- monoclinic Ag2ZnS4C4N4 (C2/c, No. 15): r²SCAN average partial charge on silver by Bader partitioning 0.47 e, average partial charge on zinc by Bader partitioning 1.39 e, average partial charge on carbon by Bader partitioning 0.61 e, average partial charge on nitrogen by Bader partitioning -1.41 e, average partial charge on sulfur by Bader partitioning 0.22 e
- orthorhombic Ni2Y2SiC (Immm, No. 71): r²SCAN unscreened intraband plasma energy 3.65 eV, lowest principal unscreened plasma frequency 1.98 eV, energy of the lowest plasmon mode 15.04 eV, solar absorptivity of the opaque material 50 %, luminous transmittance of a 10 nm thick film 31 %, width of the energy range where the principal components of Re ε differ in sign 0.20 eV